compound, space group, method, magnetization M [Bohr magnetons per atom]
Fe2Ni8In, "C2/m, #12", r2SCAN, 1.0
KFeNpN3, P-1, r2SCAN, 0.0
Ra2V3HP6O22, "P-1, #2", r2SCAN+U, 0.2
Ti2MnPtSb2, "R3m, #160", r2SCAN, 0.2
Yb2YTaO7, Cmcm, r2SCAN, 0.0
Ba3Fe2HfO8, "P-3m1, #164", r2SCAN+U, 0.0
V2Ga2Al7, "C2/m, #12", r2SCAN, 0.0
Hf3CoRhCuAl3, "P-6, #174", r2SCAN, 0.0